Within rev-vdW-DF2, Sn6 supported on 4H-SiC(0001) with one H bonded to every surface Si atom (lowest-energy geometry found, no chemical reaction with the support) (remark: the same calculation in r2SCAN+rVV10 missed its lab check; the program warned about an electronic state) is found to have a binding energy per atom against free atoms (positive if bound) of 2.73 eV. a 4-atom Sn cluster on bare C54-TiSi2(001) (lowest form found, unreacted with the surface) was studied in DFT-PBEsol (remark: the same calculation in r2SCAN+rVV10 missed its lab check; the program warned about an electronic state; a cluster changed between flat and heaped in this method; the thin slab distorts; the surface is metastable, as it has a lower form), where its binding energy per atom against free atoms (positive if bound) equals 4.13 eV. Mn_2/Si(100)-p(2×2), clean, asymmetric dimers (lowest-energy geometry found, no chemical reaction with the support) was studied in rev-vdW-DF2 (remark: the same calculation in r2SCAN+rVV10 missed its lab check), where its binding energy per atom against free atoms (positive if bound) equals 2.95 eV. Within HSE06+D3(BJ)//r2SCAN+rVV10, Mg_4 cluster on the clean m-HfO2(-111) surface (lowest-energy geometry found, no chemical reaction with the support) (remark: the same calculation in r2SCAN+rVV10 missed its lab check; the flat form isn't level) is found to have a binding energy per atom against free atoms (positive if bound) of 1.21 eV and an energy to split into adsorbed clusters of 2 and 2 atoms of 0.90 eV. Within r2SCAN+rVV10, a 5-atom Sb cluster on Ru(0001) covered by a full monolayer of H in fcc hollow sites (lowest-energy geometry found, no chemical reaction with the support) (remark: this method missed its lab check; a larger cell may hold a lower, longer shape) is found to have a binding energy per atom against free atoms (positive if bound) of 3.19 eV and an energy to split into adsorbed clusters of 3 and 2 atoms of -0.61 eV. a 6-atom Sn cluster on monolayer MoSe2 (lowest form found, unreacted with the surface) was studied in rev-vdW-DF2 (remark: the same calculation in r2SCAN+rVV10 missed its lab check; the program warned about an electronic state), where its binding energy per atom against free atoms (positive if bound) equals 2.77 eV. 5-atom bismuth cluster on an unsupported MoS2 monolayer with one out of 16 upper-layer S atoms missing (lowest-energy geometry found, no chemical reaction with the support) was studied in rev-vdW-DF2 (remark: the same calculation in r2SCAN+rVV10 missed its lab check), where its binding energy per atom against free atoms (positive if bound) equals 2.59 eV. Within DFT-PBEsol, a cluster of 6 Sn atoms on the bare TaC(100) surface (lowest-energy geometry found, no chemical reaction with the support) (remark: the same calculation in r2SCAN+rVV10 missed its lab check; a larger cell may hold a lower, longer shape; the program warned about an electronic state) is found to have a binding energy per atom against free atoms (positive if bound) of 3.85 eV. Sn_3 cluster on 1L-MoTe2 (lowest-energy geometry found, no chemical reaction with the support) was studied in DFT-PBEsol (remark: the same calculation in r2SCAN+rVV10 missed its lab check; the program warned about an electronic state), where its binding energy per atom against free atoms (positive if bound) equals 2.53 eV. the Nb_5 cluster on α-Al2O3(0001) hydroxylated with 15.3 bridging OH per nm² (lowest-energy geometry found, no chemical reaction with the support) was studied in DFT-PBEsol (remark: the same calculation in r2SCAN+rVV10 missed its lab check; rests on an intact structure that is metastable against reacting with the surface; the program warned about an electronic state), where its binding energy per atom against free atoms (positive if bound) equals 4.95 eV. Within HSE06+D3(BJ)//r2SCAN+rVV10, Nb_4 on clean β-Si3N4(0001) (lowest-energy geometry found, no chemical reaction with the support) (remark: the same calculation in r2SCAN+rVV10 missed its lab check; an atom lies within the surface; the surface is metastable, as it has a lower form) is found to have a binding energy per atom against free atoms (positive if bound) of 6.85 eV and an energy to split into adsorbed clusters of 2 and 2 atoms of 0.10 eV. Sb 2-atom cluster supported on TiN(111) with a complete F layer occupying the next layer of N sites (lowest-energy geometry found, no chemical reaction with the support) was studied in RPBE (remark: the same calculation in r2SCAN+rVV10 missed its lab check; a cluster changed between flat and heaped in this method; an idealized termination), where its binding energy per atom against free atoms (positive if bound) equals 1.43 eV.